CaS2C2O6H6 (R-3); PBEsol+D3(BJ) (remark: doubtful: it includes the strain energy of another functional's geometry); formation energy -1.1 eV/atom
MgAs2O6 (P-31m); PBEsol+D3(BJ) (remark: doubtful: it includes the strain energy of another functional's geometry); formation energy -1.7 eV/atom
potassium hexafluorogallate (K3GaF6) (I4/m); r²SCAN; formation energy -3.1 eV/atom
Ti2Nb4Ni9 (Cm); MACE-MPA-0 (machine-learned potential); formation energy -0.2 eV/atom
In2Al4AsPSb4 (Cm); vdW-DF2; formation energy -0.3 eV/atom
Sc4FePd2Zn (R-3m); LDA (remark: doubtful: it includes the strain energy of another functional's geometry); formation energy -0.6 eV/atom
Ca2SnN2 (C2/m); HSE06; formation energy -0.5 eV/atom
NbAl6 (C2/m); RPA@r²SCAN (remark: doubtful: it includes the strain energy of another functional's geometry); formation energy -0.1 eV/atom
PbZnTe2 (R3m); SG4 (remark: doubtful: it includes the strain energy of another functional's geometry); formation energy -0.1 eV/atom
IrCuHgGa (I-4m2); r²SCAN; formation energy 0.1 eV/atom
Cu2HgGeTe4 (Ama2); PET-MAD-S 1.6 (machine-learned potential); formation energy -0.1 eV/atom
InPd4BiSb2 (P1); BEEF-vdW (remark: doubtful: it includes the strain energy of another functional's geometry); formation energy -0.4 eV/atom